Calculated properties

## Zr2CSb2 (space group R-3m)
DFT-r2SCAN results
net spin moment: 0.00 μB/atom

## 20 µm of 3C-Ga3InN4, doped to 5e15 cm⁻³
VASP (PBE) results
breakdown voltage: 165 V
base-10 logarithm of the tunnel current density at breakdown: -4.93 A/cm²
electron drift speed at breakdown: 1.89 10⁷ cm/s
hole ionisation threshold energy: 1.82 eV